Q: What does RPBE on r²SCAN+rVV10 geometries give for a short-circuited TiN(111)/HfO2(001)/TiN(111) capacitor with a polar Pca2_1 film and Ti-terminated electrodes (8 cation planes thick, rock-salt TiN strained to fit the film, abrupt single-domain model, polarization counted from cubic fluorite, with 1/2 O removed for each outermost cation at its top interface, polarized toward the top interface) (remark: not checked against measurements; includes any change in the interface's reconstruction)?
A: The energy change from the stoichiometric interface (relative to O2 at 0 K, uncorrected) is 4.85 eV per O removed.